First-principles data

crystal & symmetry & method & average volume per atom [Å^3/atom] \\
\hline
rhombohedral Au4B & R-3m, #166 & PBEsol & 16 \\